Computed values

With r²SCAN, we obtain for Nb2Ta9 [C2/m] a spectral reflectance R(λ) at 450 nm of 44 %, a spectral reflectance R(λ) at 550 nm of 37 %, a spectral reflectance R(λ) at 633 nm of 52 % and a spectral reflectance R(λ) at 650 nm of 58 %. With r²SCAN, we obtain for NiSc6Si2 [P-62m] a spectral reflectance R(λ) at 450 nm of 46 %, a spectral reflectance R(λ) at 550 nm of 45 %, a spectral reflectance R(λ) at 633 nm of 39 % and a spectral reflectance R(λ) at 650 nm of 41 %. With r²SCAN, we obtain for AlTaPt2 [P4/mmm] a spectral reflectance R(λ) at 450 nm of 42 %, a spectral reflectance R(λ) at 550 nm of 47 %, a spectral reflectance R(λ) at 633 nm of 55 % and a spectral reflectance R(λ) at 650 nm of 58 %. With r2SCAN+rVV10, we obtain for Sn3InSe4 [P4/mmm] a spectral reflectance R(λ) at 450 nm of 61 %, a spectral reflectance R(λ) at 550 nm of 59 %, a spectral reflectance R(λ) at 633 nm of 54 % and a spectral reflectance R(λ) at 650 nm of 54 %.